First-principles data

| compound | space group | case | theory | remark | result |
|---|---|---|---|---|---|
| sapphire (aluminium oxide) | - | carbon–yttrium defect pair (C_O–Y_Al), charge +3, spin 1/2, about C1 symmetry, nucleus: O with 4 Al at 1.84 to 2.00 Å, 2.57 Å from the atom with the most spin | r2SCAN on HSE06 geometries | in a test radical the isotropic part was over 25% off the all-electron value | isotropic hyperfine interaction with the oxygen-17 nucleus -10.8 MHz; anisotropic part b of the ¹⁷O hyperfine interaction (A∥ = a_iso + 2b) -5.92 MHz |
| monoclinic ZrO2 | P21/c | S migration by the interstitial mechanism, path: the lowest for long-range travel within one plane, charge +2 | r2SCAN | a rival form or path lies close; not checked against measurements | energy barrier to migration with the cell volume changed hydrostatically by -1.5% 2.587 eV; energy barrier to migration with the cell volume changed hydrostatically by +1.5% 2.225 eV; migration energy at +2% biaxial strain in the (001) plane 2.283 eV; migration energy at -1% strain under uniaxial stress along [100] 2.387 eV; migration energy at +1% strain under uniaxial stress along [100] 2.460 eV |
| amorphous oxide with a metal composition of In:Ga:Zn = 2:1:1 | - | metal atom (of those within 4 Å) whose 1s level changes most at an O vacancy (charge +2) | r2SCAN | such values missed their lab check, which had only other elements; a learned potential made the glass; some sites include a lasting rearrangement of the glass | mean magnitude of the ¹¹⁵In quadrupolar coupling constant C_Q over 17 sites where that atom is In 284 MHz; unsigned quadrupolar coupling C_Q of the ¹¹⁵In nucleus, lowest value among 17 sites where the species is In 162 MHz; max abs(C_Q) for ¹¹⁵In over 17 sites where that atom is In 467 MHz; variability (1 SD) in the magnitude of the ¹¹⁵In QCC (C_Q) across 17 In-occupied sites 98 MHz; mean magnitude of the ¹¹⁵In quadrupolar coupling constant C_Q over the 9 sites coordinated by 5 O 265 MHz |
| wurtzite aluminum nitride | P6₃mc, no. 186 | germanium–hafnium defect pair (Ge_Al–Hf_Al), net charge -2 e | r2SCAN | - | Bader charge of one N atom 2.1 Å from the defect center -2.20 e; Bader charge of one N atom 2.2 Å from the defect center -2.23 e; mean Bader charge on 2 N atoms at 2.7 Å from the defect centre -2.29 e; mean Bader charge on 2 Al atoms at 2.7 Å from the defect centre 2.40 e; mean Bader charge on 2 Al atoms at 2.9 Å from the defect centre 2.41 e; Bader charge of one N atom 3.0 Å from the defect center -2.22 e |
| WS₂ (6 layers, AbA CaC AbA CaC AbA BcB) | - | stacking sequence read from the bottom up, capital letters denote anions | r2SCAN+rVV10 | not checked against measurements | valence band maximum at the Γ point with respect to the top-surface vacuum level -5.380 eV; fraction of the VBM probability density in layer 1 from the bottom 3 %; fraction of the VBM probability density in layer 2 from the bottom 13 %; fraction of the VBM probability density in layer 3 from the bottom 28 %; fraction of the VBM probability density in layer 4 from the bottom 28 %; fraction of the VBM probability density in layer 5 from the bottom 22 % |
| the reaction SiH2Cl2* → SiH2Cl* + Cl* on Si-terminated MnP-type RhSi(011) (axes b < a < c) precovered with 4.4 PF3 per nm² | - | 1.58 nm² cell | harmonic transition-state theory on RPBE//rev-vdW-DF2 | - | log10 of the backward rate constant in site⁻¹ s⁻¹ at 300 °C and unit coverages -1.3; log10 of the reactive sticking coefficient at 300 °C, neglecting site blocking by the layer -28.7 |
| inward diffusion of O at the Al/Ru-terminated RuAl(110) surface | - | the most weakly bound atom of an adsorbed layer of 10.5 O atoms/nm² (8 per cell), with the others left on the surface, from its most stable site on the surface to that up to 2.15 Å deep | RPBE on rescaled rev-vdW-DF2 geometries | not checked against measurements; the saddle leads to a state with another adatom moved | ZPE-uncorrected overall barrier 1.37 eV |
| W_Ni at the CSL interface between NiAl(110) and wurtzite AlN(0001̄) with N termination of the AlN | - | areal solute density 1/0.93 nm⁻², commensurate 8:11 surface cells, θ = 12.4°, ε(AlN) = 3.7%, -2.7% | RPBE | not checked against measurements; an idealized interface, with no sites tried inside the AlN | lowest segregation energy, referenced to a substitutional site in bulk NiAl (negative values favour segregation) -0.95 eV |
| Si(100)-(2×1), with one H on each dimer atom | - | Cl atom (in Cl4HMo; bonded to Mo; 5.1 Å above the adsorbate-free surface's top heavy atom) of reacted MoOCl4 (split into Cl4Mo (on H) and O (on Si)), coverage 0.85 per nm² | r2SCAN+rVV10 | other products may be lower | d_Cl-Mo 2.26 angstrom |
| bixbyite indium sesquioxide | - | substitutional vanadium impurity at the indium site, charge 0, spin 1, on the In site with 6 O at a mean 2.19 Å, about C2 symmetry, nucleus: In with 6 O at 2.16 to 2.21 Å, 3.34 Å from the atom with the most spin, mean of 2 alike | HSE06 | - | e²Qq/h of ¹¹⁵In 166 MHz; nuclear quadrupole coupling asymmetry η 0.23; Voronoi spin population of the atom 0.004 electrons; local s-channel spin population (PAW-sphere projection) 0.004 electrons; site-projected net spin of p character (PAW sphere) 0.001 electrons |
| Cu(P(CH3)3)Cp adsorbed on Al-terminated θ-CuAl2(001) precovered with 2.7 CH3CH(CH2)CH3 per nm² | - | 1.83 nm² cell | r2SCAN+rVV10//rev-vdW-DF2 | the same calculation in rev-vdW-DF2 missed its lab check on clean surfaces; the search may have missed a lower arrangement of the layer | formation energy (against Cu(P(CH3)3)Cp(g)) -2.21 eV; ΔΔE_ads vs. clean surface (positive = weaker binding) -0.43 eV |
| gas-phase protolysis WH2Cp2 + CH3CH(CH3)OH → WH(CH3CH(CH3)O)Cp2 + H2 | - | - | r2SCAN-D4//ωB97X-D3(BJ) | the same calculation in ωB97M-V missed its lab check on transition metals' reaction enthalpies | heat of reaction ΔH at 298 K 3.9 kJ mol⁻¹ |
| Si-substituted wurtzite Al₀.₇₅Sc₀.₂₅N (cation-site fraction 6.25%) with compensating cation vacancies (cation-site fraction 2.08%) | - | 0% biaxially strained (0001) film, disorder represented by a single Al₃₂Sc₁₂Si₃N₄₈ SQS, concerted polarization flip through the flat-layered hexagonal structure | HSE06 on r2SCAN+rVV10 geometries | - | calculated band gap E_g (at the transition state) 3.05 eV |
| zircon-type ZrSiO₄ | - | substitutional chromium impurity at the zirconium site | DD-RSH-CAM | a charge may not be stable; this method missed its lab check on levels | ZPL for capture of a valence-band hole (initial charge state -2) 5.07 eV; lattice relaxation energy for hole capture by the -2 charge state 1.55 eV; average phonon energy for hole capture in charge state -2 63 meV; S (Huang–Rhys, lower bound) for h⁺ capture at q = -2 24.7; classical energy barrier for hole capture by multiphonon emission at charge -2 2.01 eV; emission peak energy for radiative hole capture in charge state -2 3.53 eV |
| rhombohedral LaAlO3 | R-3c | interstitial Cl | DD-RSH-CAM | a lower state may be missing; r2SCAN misplaces the host's 4f levels; a charge may not be stable; the carriers may be the host's own; the host's gap may be too wide; the guest may have taken a host atom's site; this method missed its lab check | (3+/2+) charge transition level above the VBM 0.03 eV; (3+/2+) charge transition level below the CBM 6.39 eV |
| S diffusion along the Σ5 (310)[001] symmetric tilt grain boundary in fcc Rh | - | - | r2SCAN | this method missed its lab check | migration energy of the substitutional sulfur–rhodium vacancy complex along [001] 1.16 eV; migration energy of the substitutional sulfur–rhodium vacancy complex along [13̄0] 1.18 eV; migration activation energy E_m of interstitial(cy) S parallel to [001] 1.26 eV; migration activation energy E_m of interstitial(cy) S parallel to [13̄0] 1.24 eV |
| the gas-phase protolysis ScBr3 + CH3C(O)OH → Sc(CH3C(O)O)Br2 + HBr | - | - | CCSD(T)//ωB97X-D3(BJ) | the same calculation in ωB97M-V missed its lab check on transition metals' reaction enthalpies | heat of reaction ΔH at 298 K -76.3 kJ mol⁻¹ |
| zincblende cadmium telluride | - | substitutional scandium impurity at the cadmium site, charge +1, atom: Cd with 4 Te at 2.82 to 2.90 Å, 4.7 Å from the defect | r2SCAN ΔSCF | such values missed their lab check, which had only other elements | ΔBE(Cd 3d) vs. defect-free bulk 0.30 eV; initial-state term of ΔE_B(Cd 3d) (defective minus perfect crystal) 0.30 eV; core-hole screening component of the cadmium 3d XPS chemical shift vs. the defect-free crystal 0.00 eV |
| lead zirconium oxide (PbZrO₃) | Pbam, no. 55 | substitutional cobalt impurity at the lead site, lattice site 4g, 4 bonds to O averaging 2.50 Å | r2SCAN with HSE06 band edges | less sure for a partly filled d or f shell; the host's gap is unsure; this method missed its lab check | (3+/+) charge transition level above the VBM 0.53 eV; (3+/+) charge transition level below the CBM 3.33 eV; (+/0) charge transition level above the VBM 1.60 eV; (+/0) charge transition level below the CBM 2.26 eV; (0/−) charge transition level above the VBM 2.37 eV; (0/−) charge transition level below the CBM 1.48 eV |
| SiC (polytype 3C, space group F-43m, dopant Mg, Si-site dopant occupancy 6.25%, concentration 3.0×10²¹ cm⁻³) | - | periodic neutral impurities, r2SCAN lattice of the undoped host, spin-orbit coupling neglected | r2SCAN | not checked against measurements; its carriers are neither clearly free nor bound | CBM shift upon doping, with host-core alignment 0.197 eV; remaining spectral weight at the bottom of the conduction band 96 %; Mg contribution to the conduction band minimum 1.7 %; E_c(minority spin) − E_c(majority spin) 0.028 eV |
| HfCp(NMe2)3 adsorbed on bare C54-TiSi2(001) | - | molecular adsorption, coverage 0.64 nm⁻² | r2SCAN+rVV10 | partly dissociated, with a bond stretched by over 18%; the thin slab distorts; the surface is metastable, as it has a lower form; at best metastable, as a reacted form is lower in r2SCAN+rVV10 | largest change in Hf-C bond length on adsorption 2.184 angstrom; largest change in Hf-N bond length on adsorption 0.209 angstrom; largest change in C-H bond length on adsorption 0.171 angstrom |
| cleavage of the Si–H bond in the silicon cluster model Si(SiH₃)₃–H by HF in aqueous solution | - | 4 additional explicit H₂O, etchant at 1 mol L⁻¹, associative reaction path | PBE0-D3(BJ)/SMD//B3LYP-D4 | this method missed its lab check | Gibbs free energy of the reactant complex relative to the separated reactants at 25 °C 29.4 kJ mol⁻¹; ΔG_IM relative to the sum of the isolated reactants (adduct intermediate, T = 25 °C) 83.5 kJ mol⁻¹; free energy of the Si–H cleavage/H-transfer transition state TS2 at 25 °C relative to the reactants at infinite separation 87.4 kJ mol⁻¹; Gibbs free energy of the product complex relative to the separated reactants at 25 °C -1.7 kJ mol⁻¹ |
| HfZrO4 | Pc | interstitial N, net spin 0 μB at charge +1 and 1 μB at charge 0 | r2SCAN | one vibration describes it poorly; the host also self-traps holes; such barriers missed their lab check, and real ones can be far lower | height of the crossing point above the initial-state minimum in the configuration coordinate diagram, hole capture at q = 0 0.00 eV |
| product complex of the gas-phase protolysis TaCp(CO)4 + CH3OH → Ta(CH3O)(CO)4 + CpH | - | singlet state | r2SCAN-D4//ωB97X-D3(BJ) | not checked against measurements | H(298 K) − ΣH(free reactants, 298 K) 65.6 kJ mol⁻¹ |
| the aqueous reaction HOCl + SiH2(GeH3)2 → HCl + SiH(OH)(GeH3)2 | - | undissociated molecules at 1 mol/L in pure water, no explicit solvent | LC-ωPBE-D3(BJ)/SMD//B3LYP-D4 | checked against only a few measurements | G(products) − G(reactants) at 25 °C -321.2 kJ mol⁻¹ |
| free-standing (0001) La₂O₃ slab (hexagonal, P-3m1) comprising 6 cation layers | - | clean 2×2 slab cell, 1 Y replacing La per 53 Å² cell, dopants in the surface cation layer, indices w.r.t. the 3.9 × 3.9 × 6.1 Å cell | r2SCAN+rVV10 | not checked against measurements | solution energy (taking up bixbyite Y2O3 and giving off hexagonal La2O3) 0.637 eV per Y; change in vacuum-level offset upon doping (face nearer the dopants minus far face) -0.12 eV |
| amorphous oxide with a metal composition of In:Ga:Zn = 2:1:3 | - | metal with a share of the trapped electrons at an O vacancy holding one H (charge -1; with two electrons trapped on metals) | r2SCAN | such values missed their lab check, which had only other elements; a learned potential made the glass; most sites may ionize in a larger cell; some sites aren't minima in HSE06; some sites include a lasting rearrangement of the glass; most sites are probably less stable than at charge +1 | mean magnitude of the ¹¹⁵In quadrupolar coupling constant C_Q over 27 sites where that atom is In 314 MHz; unsigned quadrupolar coupling C_Q of the ¹¹⁵In nucleus, lowest value among 27 sites where the species is In 158 MHz; max abs(C_Q) for ¹¹⁵In over 27 sites where that atom is In 564 MHz; variability (1 SD) in the magnitude of the ¹¹⁵In QCC (C_Q) across 27 In-occupied sites 104 MHz; mean magnitude of the ¹¹⁵In quadrupolar coupling constant C_Q over the 4 sites coordinated by 3 O 325 MHz; mean magnitude of the ¹¹⁵In quadrupolar coupling constant C_Q over the 16 sites coordinated by 4 O 309 MHz |
| a single Cu adatom on Ta(110) with Mn in a quarter of its top layer | - | - | transition-state theory on PBEsol | not checked against measurements; a lower route may have been missed; the clean slab's structure differs between functionals; the added element's arrangement is assumed | surface-diffusion hop rate per path, lowest-barrier direction, 25 °C 15 s⁻¹; surface-diffusion hop rate per path, lowest-barrier direction, 100 °C 2700 s⁻¹; surface-diffusion hop rate per path, lowest-barrier direction, 250 °C 960000 s⁻¹; surface-diffusion hop rate per path, lowest-barrier direction, 400 °C 2.5e+07 s⁻¹ |
| Pd on Ta's site in amorphous Ir45Ta55 | - | mean over sites | r2SCAN | this method missed its lab check; a learned potential made the glass; only 1 site gave a value; sites were chosen for an easy hop of the host's atom | vacancy-hop activation energy relative to Ta self-diffusion (migration barrier difference minus binding energy) -0.07 eV |
| gas-phase dissociation Hf(allyl)(NMe2)3⁻ → Hf(NMe2)3 + allyl⁻ | - | - | ωB97M-V//ωB97X-D3(BJ) | not checked against measurements | 0 K dissociation energy 2.69 eV |
| bare a-InGaZnO₄ | - | N atom (in C9H17N2Zr; bonded to 2 C and Zr, and to Zn of the surface; one of 2 alike) of reacted ZrCp(NMe2)3 (split into C9H17N2Zr (on O and Zn) and C2H6N (on Ga)), θ = 0.86 nm⁻² | PBEsol ΔSCF on r2SCAN+rVV10 geometries | not checked against measurements; one small patch, and a learned potential made the glass; other products may be lower | shift in N 1s binding energy from N bonded to 2 C and Zr in gas-phase ZrCp(NMe2)3 (mean over 3 atoms) 1.70 eV |
| cyclo-CH₂CH₂CH₂CHCH adsorbed on the Hf/N-terminated HfN(100) surface | - | - | detailed balance with unit sticking on rev-vdW-DF2 | this method missed its lab check on binding energies | log₁₀ of the desorption rate coefficient in s⁻¹ at 200 °C 5.8; log₁₀ of the desorption rate coefficient in s⁻¹ at 300 °C 7.8; log₁₀ of the desorption rate coefficient in s⁻¹ at 400 °C 9.3 |